Simulation summary

crystal & symmetry & case & theory & remark & result & lab value \\
\hline
TaPbS$_2$ & P6$_3$/mmc & -2.4% biaxial strain in the (0001) plane & PBE & - & density of states within about 0.2 eV of the Fermi level 0.347 states/eV per atom; mean in-plane stress, positive in tension -5.101 GPa & - \\
InAlP$_2$ & P$\bar{4}$m2 & -0.5% biaxial strain in the (001) plane & CHGNet 0.3.0+D3(BJ) (machine-learned potential) & - & volume 22.2 Å³ per atom & - \\
InGaN$_2$ & P$\bar{4}$m2 & - & PBEsol & - & lattice constant a 3.339 Å; lattice constant c 4.787 Å; density 6.613 g/cm³; mean distance to the nearest neighbour 2.016 Å; shortest distance from N to its first shell of neighbours 1.974 Å; longest distance from N to its first shell of neighbours 2.141 Å & - \\
Sn$_3$S$_5$Se & P3m1 & - & PBE+D3(BJ) & doubtful & volume 23.0 Å³ per atom & - \\
Zr3Si3N8 & R3 & - & HSE06@PBE & - & computed band gap 3.79 eV & - \\
Y5InN6 & C2/m & - & PET-OMat-S (machine-learned potential) & - & bulk modulus 149 GPa & - \\
stannic sulfide (SnS$_2$) & I$\bar{4}$2d & - & HSE06@PBE & - & computed band gap 2.60 eV & SnS2 (2H, P-3m1): band gap = 2.2 eV (indirect) \\
cubic aluminum monophosphide & - & - & TASK & - & computed smallest direct gap 4.790 eV & smallest direct gap = 3.6 eV (298 K) \\
barium cuprate (BaCuO$_2$) & Pmma & - & LDA+U & - & density of states within about 0.2 eV of the Fermi level 0.183 states/eV per atom; spin polarisation near the Fermi level -42.06 %; largest spin moment on one atom 0.545 μB & - \\
gallium sesquioxide (Ga$_2$O$_3$) & R$\bar{3}$ & on the lattice of Al2O3 & CHGNet 0.3.0 (machine-learned potential) & - & bulk modulus 304 GPa & unstrained Ga2O3 (β, C2/m): bulk modulus = 202 GPa \\
In2Ga2SeTe3 & Fmm2 & - & PET-OMAD-S (machine-learned potential) & - & formation energy -0.31 eV per atom & - \\
TeMo$_3$O$_{12}$ & Pm & - & LDA & doubtful: it includes the strain energy of another functional's geometry & formation energy -1.81 eV per atom & - \\